First-principles data

Calculations on S on O's site next to Sn on Hf's site in monoclinic HfO2 in P21/c (charge +1, spin 1/2, on the O site with 3 Hf at a mean 2.08 Å, about C1 symmetry, nucleus: Hf with 6 O at 2.06 to 2.18 Å and 1 S at 2.48 Å, 2.48 Å from the atom with the most spin) with r2SCAN on HSE06 geometries (remark: this charge is never the stable one; the isotropic part lacks core polarization) yield an isotropic ¹⁷⁷Hf hyperfine coupling a of -12.4 MHz and an axial ¹⁷⁷Hf hyperfine coupling b (A∥ = a + 2b) of -0.75 MHz. With LC-ωPBE-D3(BJ)/SMD//B3LYP-D4, we obtain for the aqueous cleavage of the Si-C bond of Si(OH)F2-CH2SiH3 (a cluster model of SiC or SiCO) by water (helped by ethylenediamine) (3 further explicit waters, etchant at 1 mol/L, associative path) (remark: this method missed its lab check; the change with temperature is unreliable) a log10 of the Eyring rate per bond in s⁻¹ (80 °C, 1 mol/L of etchant) of -7.5. Calculations on vacancy-mediated chromium diffusion in niobium monocarbide in Fm-3m (Nb-site substitutional–vacancy pair, vacancy also on the Nb site) with r2SCAN (remark: not checked against measurements) yield a solute-vacancy binding energy (positive if they attract) of 0.10 eV. Calculations on a neutral O atom on Sb's site in clean GaSb(110) (1.58 nm² cell) with r2SCAN+rVV10 (remark: includes a rearrangement of the surface) yield a Bader charge of the O atom (in the top atomic layer) of -1.29 e. Calculations on Sn at the coincidence interface of Ru(0001) with N-terminated TiN(111) (one solute atom per 1.01 nm², matched at 16:13 surface cells, rotated by 13.9°, TiN strained by 0.3% and 0.3%) with PBEsol (remark: the same calculation in r2SCAN missed its lab check; an idealized interface, with no sites tried inside the TiN) yield a Rice-Wang change in the work of separation per solute atom (negative if embrittling) (solute on the Ru fracture surface) of -2.04 eV. With HSE06, we obtain for substitutional zirconium on the silicon site adjacent to substitutional arsenic on the silicon site in alpha-quartz silica (overall spin moment 1 μB when the defect charge is 0, 0 μB when it is -1) (remark: one charge is never the lowest (negative U)) a transition level above valence band (0/-1) of 3.70 eV and a transition level below conduction band (0/-1) of 4.12 eV. Calculations on polar orthorhombic (Pca21) ZrO2 with Be on 3.12% of the cation sites and compensating vacancies on 1.56% of the O sites ((001) film at 0% biaxial strain, one quasi-random Zr31BeO63 cell, uniform polarization reversal through the tetragonal structure) with r2SCAN+rVV10 yield a mean travel of the anions relative to the cations of 0.534 Å and an effective charge of an anion over its travel of -1.98 e. With RPBE//rev-vdW-DF2, we obtain for AlI3(ads) → AlI2(ads) + I(ads) on iPr-dad-precovered (1.2 nm⁻²) Al/Ni-terminated NiAl(110) (1.64 nm² cell, iPr-dad: 1,4-diisopropyl-1,4-diazabutadiene) (remark: an earlier saddle may be higher) an energy of the transition state relative to the gas-phase reactant of -0.30 eV. Calculations on the ligand transfer F* + Ga(NMe2)3 → NMe2* + GaF(NMe2)2, which hands NMe2 to a top Zn atom (originally bonded to 4 F and 1 O) on fluorinated ZnO(10-10) in the wurtzite structure, 11.9×10¹⁴ F/cm² (cell area 1.34 nm²) with transition-state theory on rev-vdW-DF2//r2SCAN+rVV10 (remark: r2SCAN+rVV10 missed its lab check on barriers; a higher saddle may lie on the way; its electronic state is in doubt; the path was followed in a higher electronic state; the surface is metastable, as it has a lower form) yield a log10 of the rate constant of crossing the barrier in s⁻¹ (from the adsorbed state, 150 °C) of -5.0, a log10 of the rate constant of crossing the barrier in s⁻¹ (from the adsorbed state, 250 °C) of -1.4 and a log10 of the rate constant of crossing the barrier in s⁻¹ (from the adsorbed state, 350 °C) of 0.9. Calculations on HCOOH* → COOH* + H* on Ru(0001) at a DMPD precoverage of 1.3 nm⁻² (1.59 nm² cell, dmpd: 2,4-dimethylpentadienyl) with optB88-vdW//rev-vdW-DF2 (remark: the same calculation in rev-vdW-DF2 missed its lab check on clean surfaces' barriers; the saddle has no imaginary mode on a rigid slab; the clean surface's cell may differ in width) yield an energy of the transition state less that on the clean surface, both relative to the gas of -0.03 eV. Calculations on cleavage on the (111) plane of TiSi2 in Fddd (C54 structure, axes b < a < c, cut between atomic planes 0.93 Å apart, with Si outermost on both sides) with r2SCAN (remark: r2SCAN probably overstates the clean faces' magnetism) yield a rigid separation energy (at a rigid opening of 1.4 Å) of 3.178 J/m², a rigid separation energy (at a rigid opening of 1.9 Å) of 3.789 J/m², a rigid separation energy (at a rigid opening of 2.6 Å) of 4.145 J/m², a rigid separation energy (at a rigid opening of 3.6 Å) of 4.306 J/m² and a rigid separation energy (rigidly separated, far apart) of 4.375 J/m². Calculations on Re_6 on clean β-Mo2N(001) (most stable configuration found, no reaction with the surface) with PBEsol (remark: the same calculation in r2SCAN+rVV10 missed its lab check; a larger cell may hold a lower, longer shape; rests on an intact structure that is metastable against reacting with the surface) yield a binding energy per atom against isolated adatoms (positive if bound) of 1.17 eV, an energy to detach one atom as an isolated adatom of 1.28 eV, an energy per atom relative to the bulk metal of 1.58 eV, a binding energy per atom against free atoms (positive if bound) of 7.20 eV, an energy to split into adsorbed clusters of 4 and 2 atoms of 2.96 eV and an energy to split into adsorbed clusters of 3 and 3 atoms of 3.09 eV. With harmonic transition-state theory on r2SCAN+rVV10//rev-vdW-DF2, we obtain for the MoSi2(10-11) surface reaction SiHBr2* → SiBr2* + H* (hexagonal crystal structure, Si-terminated slab) (remark: the same calculation in rev-vdW-DF2 missed its lab check on barriers; the surface itself rearranges; a bond is so stretched that an adsorbate may be little more than its pieces; no saddle, as the path falls straight to the products) a log10 of the forward rate constant in s⁻¹ (200 °C) of 10.7, a log10 of the forward rate constant in s⁻¹ (300 °C) of 11.0 and a log10 of the forward rate constant in s⁻¹ (400 °C) of 11.2. With harmonic transition-state theory on optB88-vdW//rev-vdW-DF2, we obtain for the reaction Hf(CH3O)* → Hf* + CH3O* on Si-terminated HfSi(210) (axes b < c < a) (remark: the same calculation in rev-vdW-DF2 missed its lab check on barriers; the saddle has no imaginary mode on a rigid slab) a log10 of the forward rate constant in s⁻¹ (200 °C) of -2.5, a log10 of the forward rate constant in s⁻¹ (300 °C) of 0.2, a log10 of the forward rate constant in s⁻¹ (400 °C) of 2.1 and a log10 of the backward rate constant in s⁻¹ (300 °C, per site at unit coverages) of 7.9. With PBEsol, we obtain for the band of the symmetric Mo-Si stretch of SiH bonded to three Mo (one mode per cell) at the reacting site before the step Cl* + SiH3* → SiH3Cl (earlier: SiH3Cl dissociates at its bond to Cl) on pristine Mo(110) slab (simulation cell of 1.1 nm²) (remark: such values missed their lab check in r2SCAN+rVV10) a harmonic wavenumber of 368 cm-1. With optB88-vdW//rev-vdW-DF2, we obtain for the Hf(NH3)Br4* fragmentation step giving HfBr4* + NH3* on a HfN(100) slab with an Hf/N mixed termination (remark: the same calculation in rev-vdW-DF2 missed its lab check; a stray imaginary mode, so a lower structure may lie near; no saddle was found on the path) an energy of the proposed path's top above the adsorbed reactant of 1.04 eV. Calculations on a Cl atom (bonded to Ge of the surface) of reacted PCl3 (split into Cl2P (on Ge) and Cl (on Ge)) on clean Ge(100)-p(2×2) surface with asymmetric dimers (0.78 nm⁻² coverage) with PBEsol ΔSCF on r2SCAN+rVV10 geometries (remark: not checked against measurements; other products may be lower) yield a core-level Cl 2p3/2 binding-energy shift (relative to Cl bonded to P in gaseous PCl3) of -3.30 eV. Calculations on ScI3 adsorbed on Al/Sc-terminated Al3Sc(111) precovered with 8.6 CH3 per nm² (1.16 nm² cell) with rev-vdW-DF2 yield a net Bader charge on the adsorbate of -0.07 e, a work function change on adsorption of 1.20 eV and a highest harmonic wavenumber of the adsorbate of 294 cm-1. Calculations on the reaction Ir(EtCp)(cod)* → Ir(cod)* + (EtCp)* on Ir(211) precovered with 7.7 NH per nm² (1.82 nm² cell, cod: 1,5-cyclooctadiene) with harmonic transition-state theory on optB88-vdW//rev-vdW-DF2 (remark: the same calculation in rev-vdW-DF2 missed its lab check on clean surfaces' barriers; the saddle has no imaginary mode on a rigid slab; any barrier to entering the layer is left out; DFT didn't follow the whole path; may be too fast, as any rise to the separated fragments isn't counted) yield a log10 of the reaction probability per collision from the gas (300 °C, if the layer doesn't block it) of -3.4. With r2SCAN+rVV10, we obtain for antipolar Pbca-ZrO2 with 12.5% of the host cations replaced by yttrium and 3.12% of the oxygen sites left vacant to compensate (film constrained in plane to the (111) net of the polar phase, biaxially strained by -2%, own lowest-energy orientation, alloy modeled by one Zr28Y4O62 SQS) a volume per cation site of 33.81 Å³ and a mean in-plane stress (positive if tensile) of -5.8 GPa. Calculations on the metathesis reaction SnHCl + BH3 → SnH2 + BH2Cl in the gas phase with ωB97X-D3(BJ) yield a Sn-Cl distance (reacting bond in the first reactant) of 2.36 Å, a Sn-Cl Mayer bond order (reacting bond in the first reactant) of 0.99, a Hirshfeld charge on the Sn in the first reactant of 0.39 e, a B-H distance (reacting bond in the second reactant) of 1.20 Å, a B-H Mayer bond order (reacting bond in the second reactant) of 0.98 and a Hirshfeld charge on the B in the second reactant of 0.18 e. Calculations on the gas-phase dissociation Ti(vinyl)(NMe2)3 → Ti(vinyl)(NMe2)2 + NMe2 with B2GP-PLYP-D3(BJ)//ωB97X-D3(BJ) (remark: not checked against measurements) yield a bond dissociation energy at 0 K of 3.71 eV. With r2SCAN, we obtain for an O atom (bonded to 2 In and 2 Ga; 3.49 Å from the defect) at an O vacancy holding one H (charge -1; as H on metal; the missing O was bonded to 2 In, 1 Ga and 1 Zn; nearest metals In at 1.8 Å, In at 2.2 Å, Ga at 2.4 Å, Zn at 2.8 Å and Zn at 3.4 Å) in amorphous In-Ga-Zn oxide (In:Ga:Zn = 2:1:3) (remark: such values missed their lab check; a learned potential made the glass; it may ionize in a larger cell; metals trap two of the electrons, and in HSE06 such forms are almost never as stable as charge +1; includes a lasting rearrangement of the glass) a quadrupole coupling C_Q of ¹⁷O of -1.48 MHz and a field-gradient asymmetry η of 0.86. Calculations on Gd on Ga's site in Ga3AlP4 in P-43m (an ordered alloy, with the pure elements as reservoirs) with HSE06 (remark: the guest's 4f shell is frozen; not checked against measurements) yield a formation energy with Fermi level in mid gap of -0.01 eV, a most stable charge with Fermi level in mid gap of 0.00 e and a formation energy with Fermi level at valence band top (charge 0) of -0.01 eV. Calculations on an extra In atom in amorphous Cu50Zr50 (relaxed from the largest voids, mean over sites) with PBEsol on r2SCAN geometries (remark: the same calculation in r2SCAN missed its lab check; a learned potential made the glass; some hops don't start from their lowest state; some hops end in hardly any well; single hops understate the barrier to diffusion) yield a barrier of the easiest single hop of 0.73 eV. Calculations on the band of the rock of CH3 bonded to Si (mixed with the antisymmetric Si-C stretch of CH3 bonded to Si; the 2nd highest in wavenumber of 3 such; one mode per cell) at the reacting site after the step SiMe3(NMe2) → SiMe3* + NMe2* on bare MgO(100) (simulation cell of 1.4 nm²) with rev-vdW-DF2 (remark: not checked against measurements; the product may have lower forms) yield an infrared intensity (per cell, field normal to the surface) of 0.0 km/mol. Calculations on the transition state of the gas-phase protolysis IrF5I + HI → IrF4I2 + HF (quartet path, step 2 of 2) with ωB97X-D3(BJ) yield a magnitude of the imaginary frequency of 69 cm-1, a total Hirshfeld charge on the first reactant's atoms of -0.20 e and a net spin population on the first reactant's atoms of 2.05. Calculations on acetylacetone (enol) adsorbed on bare tetragonal SrTiO3(001), SrO-ended (associative (non-dissociative) adsorption at 0.83 nm⁻²) with RPBE-D3//r2SCAN+rVV10 (remark: the real surface's reconstruction is left out; at best metastable, as a reacted form is lower in r2SCAN+rVV10; a bond of the surface opens) yield an adsorption energy (negative if bound) of -1.59 eV. With r2SCAN+rVV10, we obtain for an individual aluminum adatom on the surface of monolayer 1T-PtS2 (remark: this method missed its lab check on metal adatoms; the adatom is metastable, as it's lower once it enters or rearranges the surface) an adsorption energy from the free atom (negative if bound) of -2.380 eV. Calculations on a shorted capacitor of polar (Pca21) HfO2 (001) between V(110) electrodes (8 cation planes thick, bcc V strained to fit the film, abrupt single-domain model, polarization counted from cubic fluorite) with PBEsol on r2SCAN+rVV10 geometries (remark: not checked against measurements) yield an out-of-plane electric field in the film (negative if it opposes the polarization) of -1.3 MV/cm. Calculations on substitutional cadmium on the indium site in bixbyite indium(III) oxide (In site in a shell of 6 O, mean radius 2.19 Å, charge states 0 and -1 with net moments of 1 μB and 0 μB respectively) with HISS (remark: such values missed their lab check) yield a relaxation energy (charge 0, from the geometry of charge -1) of 0.64 eV, a Huang Rhys factor (charge 0, from the geometry of charge -1) of 14, an effective phonon energy (charge 0, along the 0/-1 configuration coordinate) of 37 meV, a relaxation energy (charge -1, from the geometry of charge 0) of 0.75 eV, a Huang Rhys factor (charge -1, from the geometry of charge 0) of 16 and an effective phonon energy (charge -1, along the 0/-1 configuration coordinate) of 40 meV. With G0W0@ωB97X-D3(BJ)//ωB97X-D3(BJ), we obtain for gaseous SnFBr3 (name: tribromofluorotin) a binding energy of occupied level 1 (counted from the highest, with levels of like energy grouped) of 11.5 eV.